Computed values

Task: estimate the r²SCAN+rVV10 result for a free-standing (1̄01) slab of monoclinic (P21/c) Hf₀.₅Zr₀.₅O₂ with 5 cation layers (alternately stacked hafnium and zirconium planes, uncoated) (remark: not checked against measurements).
Answer: surface stress σs parallel to the 5.21 Å side of the cell (+ tensile, − compressive) -1.86 N/m, diagonal component of the surface stress tensor perpendicular to the 5.21 Å lattice vector (tension taken as positive) 5.00 N/m and absolute off-diagonal component of the surface stress tensor, with one axis along the 5.21 Å cell edge 0.19 N/m